First-principles data

Ti2Ta2Mo (P-1) | DFT-PBEsol | calculated VBM–CBM gap: 0.00 eV
orthorhombic BaMg2O3 (Immm) | DFT-HSE06 | calculated VBM–CBM gap: 4.66 eV